KRhF5 (space group Imma) by r2SCAN → a-axis hole mass mh,a 2.8 m0, hole eff. mass (b direction) 24 m0